DFT results

## S vacancy near the interface of amorphous Al$_2$O$_3$ on monolayer MoS$_2$, located in the single layer of MoS$_2$, 1.5 Å off interface #1
HSE06+D3(BJ) results
remark: one site in one model; this method missed its lab check
trap energy above the valence band of 1L MoS$_2$, +1/0 transition: 0.11 eV

## protonolysis reaction WBr₅ + (CH₃)₃CNH₂ → W((CH₃)₃CNH)Br₄ + HBr in the gas phase
transition-state theory with Eckart tunneling on ωB97M-V//ωB97X-D3(BJ) results
remark: this method missed its lab check on rates; strong spin-orbit coupling is left out
base-10 logarithm of the limiting high-pressure rate constant k$_∞$ in cm³ molecule⁻¹ s⁻¹ at 100 °C: -19.1
base-10 logarithm of the limiting high-pressure rate constant k$_∞$ in cm³ molecule⁻¹ s⁻¹ at 200 °C: -18.4
base-10 logarithm of the limiting high-pressure rate constant k$_∞$ in cm³ molecule⁻¹ s⁻¹ at 300 °C: -18.0
base-10 logarithm of the limiting high-pressure rate constant k$_∞$ in cm³ molecule⁻¹ s⁻¹ at 400 °C: -17.6

## the reactant complex of the gas-phase abstraction Ru(chd)(CO)3 + O → Ru(cyclo[CH2CHCHCHCHCH])(CO)3 + OH, triplet; chd: 1,3-cyclohexadiene
PBE0-D3(BJ)//ωB97X-D3(BJ) results
remark: not checked against measurements
ΔH(298 K) relative to separated reactants: -111.3 kJ mol⁻¹

## reaction cyclo[CCCCHCHCH]* → CCHCHCHCC* on Si-terminated tetragonal WSi2(112) precovered with 14.5 Si per nm², surface cell area 1.24 nm²
harmonic transition-state theory on optB88-vdW//rev-vdW-DF2 results
remark: the same calculation in rev-vdW-DF2 missed its lab check on clean surfaces' barriers; the surface itself rearranges; the layer rearranges into a lower form than its reference; the search may have missed a lower arrangement of the layer
log10 of the rate constant of the forward reaction in s⁻¹ at 200 °C: -10.8
log10 of the rate constant of the forward reaction in s⁻¹ at 300 °C: -6.6
log10 of the rate constant of the forward reaction in s⁻¹ at 400 °C: -3.7